DFT results

compound	space group	functional	result
YRuVO6	Pc	r²SCAN+rVV10	largest atom-resolved magnetic moment 0.90 Bohr magnetons; saturation magnetization 0.00 T; magnitude of the spin polarization at the Fermi level 0.00 %
TaWOs<sub>4</sub>Al<sub>2</sub>	P4/mmm	r²SCAN	bulk modulus B 300 GPa
BaNi2HfO6	C2	r²SCAN+U	net spin moment 0.00 μ_B/atom
LuNiO<sub>2</sub>	P2<sub>1</sub>/m	r²SCANh	calculated minimum vertical gap between the valence and conduction bands 2.19 eV; crystallographic density D<sub>x</sub> 7.74 g/cm³; energy relative to competing phases 202 meV per atom